Compound, Symmetry, Case, Theory, Remark, Result, experiment
copper disulfide (CuS2), Pnma, -, DFT (r2SCAN), -, formation energy -0.11 eV per atom, -
Li4CaZnFe4O10, P1, transition: Curie, r2SCAN fit to orders, -, Curie-Weiss temperature by the fit to orders -1141 K; magnon bandwidth by the fit to orders 153 meV, -
nickel selenate (NiSeO4), Cmcm, -, r2SCAN+U, -, density 4.77 g/cm³; energy above competing phases -93 meV/atom, "density = 4.808 g/cm³ (NiSO4 type, 298 K, X-ray density, X-ray powder diffraction)"
Ca4Gd3I17, P1, -, DFT (r2SCAN), the magnetic order is undecided, largest atomic moment 7.01 μB; magnetisation 0.21 T; lead of parallel spins over the best other order 0.0 meV per magnetic atom, -
Cs2RuO4, C2/m, -, r2SCAN+rVV10, -, density 4.67 g/cm³; energy above competing phases 16 meV/atom; cohesive energy 4.32 eV/atom, -
K2NiMnCl6, P21/c, -, r2SCAN+U, -, computed least direct gap 2.70 eV, -
RbNd2CuS4, Cmcm, -, DFT (PBE), 4f moments left out, magnetic moment 0.00 μB per atom, -
Mn2SbAs, P-3m1, -, DFT (r2SCAN), -, volume 19.6 Å³ per atom, -